First-principles data

We ran r²SCAN+rVV10 on a Bi14Te13Se8(0001) slab in R-3, no. 148 and found that its surface energy is 0.15 J/m2.